Pb2CdHg3Se2Te4 (Cm) by LAK (remark: doubtful: it includes the strain energy of another functional's geometry) → enthalpy of formation -0.26 eV/atom
B2NSb (P3m1) by r2SCAN+SOC → volume per atom 12.1 Å³ per atom
Hf4ZrN5 (Immm), (010) surface, 6.8 Å film by optB88-vdW (remark: doubtful: it includes the strain energy of another functional's geometry) → γ_surf 1.85 J/m²
orthorhombic ordered Cd0.25Zn0.75S (Amm2) by DFT (PBEsol) → max. Γ phonon freq. (computed cell) 346.7 1/cm
hexagonal trisodium bismuthide (P6_3/mmc) by DFT-LDA → computed energy gap between occupied and unoccupied states 0.000 eV
monoclinic ordered MgSe0.25Te0.75 (Cm) by DFT (PBE) → volume per atom 32.4 Å³ per atom
orthorhombic ordered Zr0.25Ti0.75Si2 (Amm2), As-for-Si substitution (next to 2 Si, 4 Ti and 2 Zr), 1/24 substitution by DFT (PBEsol) → substitutional energy 0.41 eV
trigonal CoTiSi (P31m), neutral Si vacancy (next to 6 Co and 3 Ti), 27 atoms/cell by DFT (PBEsol) → average nearest-neighbor outward relaxation at the defect site -0.158 Å, largest displacement magnitude among host-lattice atoms 0.508 Å
strontianite (strontium carbonate), (001) slab, film thickness 12.6 Å by LAK → computed band-gap energy 4.43 eV
monoclinic Al6Cu (C2/m), neutral Cu vacancy, in the aluminum-rich limit, using a cell of 35 atoms by PET-MAD-S 1.6 (machine-learned potential) → ΔE_f 0.69 eV
monoclinic ordered Hf0.5Ti0.5O2 (C2/m) by DFT (PBEsol) → computed band-gap energy 2.71 eV [experimental value: Hf0.5Ti0.5O2 (orthorhombic, Pbcn): optical gap 3.42 eV (film, annealed, indirect allowed transition, XPS Hf:Ti 0.38:0.62, optical absorption)]
CdHgTe2 (R3m), neutral Te-on-Cd antisite, 28-atom cell by DFT (PBE) → computed energy gap between occupied and unoccupied states 0.000 eV
TlInAl2Br8 (P-1), sheet, 2 layers by HSE06@PBE → computed band-gap energy 3.01 eV
trigonal arsenic(III) iodide (P-31m), sheet, 2 layers thick by HSE06+D3(BJ) → computed band-gap energy 2.71 eV [experimental value: bulk AsI3 (R-3): band gap 2.31 eV (90 K, indirect, optical absorption)]
TaW2Si6 (C2/m), (100) surface, 4.0 Å film by r2SCAN meta-GGA → electronic density of states near the Fermi level (within about 0.2 eV) 0.781 states/eV per atom
rhombohedral ZnSiAsSb (R3m) by PET-MAD-S 1.6 (machine-learned potential) → volume per atom 24.7 Å³ per atom